{"formula": "TiN", "sg": "P63/mmc, No. 194", "xc": "r²SCAN", "heat of formation [eV/atom]": -1.83, "lab value": "TiN (Fm-3m): formation enthalpy = -337.6 kJ/mol (298.15 K)"}
{"formula": "ZrNiAg2", "sg": "Pmmm, No. 47", "xc": "r²SCAN", "heat of formation [eV/atom]": -0.20}
{"formula": "PdTaBO6", "sg": "C2/c, No. 15", "xc": "r²SCAN", "heat of formation [eV/atom]": -2.04}
{"formula": "CaBe2N2", "sg": "I4/mcm, No. 140", "xc": "r²SCAN", "heat of formation [eV/atom]": -1.27}
{"formula": "Sr2In3N2", "sg": "P21/m", "xc": "r²SCAN", "heat of formation [eV/atom]": -0.45}
{"formula": "YCr2Si2C", "sg": "P4/mmm, No. 123", "xc": "GGA-PBEsol", "heat of formation [eV/atom]": -0.54}
{"formula": "Ba2O(O2)", "sg": "P4/nmm, No. 129", "xc": "r²SCAN", "heat of formation [eV/atom]": -2.35}
{"formula": "AuSbS3", "sg": "Pmmm, No. 47", "xc": "r2SCAN+rVV10", "heat of formation [eV/atom]": 0.02}
{"formula": "S6O18", "sg": "R-3, No. 148", "xc": "r2SCAN+D4", "heat of formation [eV/atom]": -1.13, "lab value": "SO3 (β, P21/c): formation enthalpy = -454.5 kJ/mol (298 K)"}
{"formula": "Mo3As5", "sg": "C2/m, No. 12", "xc": "r2SCAN+rVV10", "heat of formation [eV/atom]": -0.30}
{"formula": "Bi4As2Te3", "sg": "P-3m1, No. 164", "xc": "r2SCAN+D4", "heat of formation [eV/atom]": -0.12}
{"formula": "La6O8(O2)", "sg": "C2/m, No. 12", "xc": "r²SCAN", "heat of formation [eV/atom]": -3.45}